DFT results

| Compound | Space group | System | Theory | Remark | Result | experiment |
|---|---|---|---|---|---|---|
| Mn1 Ru1 Ti2 | Fm-3m, no. 225 | - | WC | - | total magnetic moment per atom 0.09 μB/atom | - |
| Al1 As3 In3 N1 | Cm, no. 8 | - | DFT (PBEsol) | without LO-TO splitting | highest-frequency Γ mode without LO–TO splitting 599 1/cm | - |
| WMoN | P4/nmm | on the lattice of VMoN | HSE06 hybrid DFT | - | D(E) averaged from about 0.2 eV below to about 0.2 eV above E_F 0.297 states/eV per atom | - |
| Al5 Cu1 Y1 | P4/mmm, no. 123 | - | r2SCAN meta-GGA | without LO-TO splitting | highest-frequency Γ mode without LO–TO splitting 345 1/cm | - |
| MgZn2STeSe | C2 | - | optB88-vdW | - | electron effective mass m* 0.14 mₑ | - |
| Cd1 Te1 | - | +0.8% uniaxial strain along [110] | DD-RSH-CAM+SOC | - | calculated E_g (direct) 1.477 eV | unstrained Cd1 Te1 (F-43m): band gap 1.56 eV (0 K) |
| Lu1 Pb1 | Cmcm, no. 63 | on the lattice of ScPb | HISS | without LO-TO splitting | highest-frequency Γ mode without LO–TO splitting 151 1/cm | - |
| I1 O6 Pb1 Sc1 | P312, no. 149 | - | MACE-MPA-0 (machine-learned potential) | - | volume per atom 15.4 Å³/atom | - |
| In1 Pd3 | Pm-3m, no. 221 | +1% uniaxial strain along [001] | PET-OMAD-S (machine-learned potential) | - | volume per atom 15.7 Å³/atom | - |
| Ir1 Ti3 Zr2 | R-3m, no. 166 | - | HSE06 hybrid DFT | - | lowest zone-center optical phonon frequency (negative if imaginary) 104.8 1/cm | - |
| N1 Ti1 | - | - | DFT-LDA | without LO-TO splitting | highest-frequency Γ mode without LO–TO splitting 553 1/cm | - |
| ordered FeSn0.5Ge0.5 | Fm-3m, no. 225 | on the lattice of Fe2AlGe | DFT (PBEsol) | without LO-TO splitting | highest-frequency Γ mode without LO–TO splitting 299 1/cm | - |